Computed values

## As₂Ni₇Sb (I4/mmm)
r2SCAN results
reflectance at 450 nm: 39 %
reflectance at 550 nm: 54 %
reflectance at 633 nm: 57 %
reflectance at 650 nm: 57 %